Calculated properties

Compound	Space group	Method	Calculated VBM–CBM gap [eV]	experiment
Sn₃O₄	No. 135	DFT (r2SCAN)	1.85	Sn3O4 (phase not stated): optical gap 2.62 eV (hydrothermally grown microspheres)
CoRu₃Al₄	No. 139	DFT (r2SCAN)	0.00	-